DFT results

## ScSbSe [P4/nmm]
Ziman's formula (on r²SCAN's electron-phonon coupling, with PBEsol's spin-orbit correction) results
d ln ρ_e-ph/dT at T = 300 K (r2SCAN, SOC-corrected where applicable): 0.362 % per K

## Y2BiTe2 [P4/nmm], spin-orbit: if heavy
Ziman's formula (on r²SCAN's electron-phonon coupling, with PBEsol's spin-orbit correction) results
d ln ρ_e-ph/dT at T = 300 K (r2SCAN, SOC-corrected where applicable): 0.344 % per K

## CaIn₂Te₃ (calcium indium telluride) [P-3m1], spin-orbit: if heavy
Ziman's formula (on r²SCAN's electron-phonon coupling, with PBEsol's spin-orbit correction) results
d ln ρ_e-ph/dT at T = 300 K (r2SCAN, SOC-corrected where applicable): 0.340 % per K

## Li2AuSn [F-43m], spin-orbit: if heavy
Ziman's formula (on r²SCAN's electron-phonon coupling, with PBEsol's spin-orbit correction) results
d ln ρ_e-ph/dT at T = 300 K (r2SCAN, SOC-corrected where applicable): 0.360 % per K

## CsAuZn₂ intermetallic [R3m], spin-orbit: if heavy
Ziman's formula (on r²SCAN's electron-phonon coupling, with PBEsol's spin-orbit correction) results
d ln ρ_e-ph/dT at T = 300 K (r2SCAN, SOC-corrected where applicable): 0.342 % per K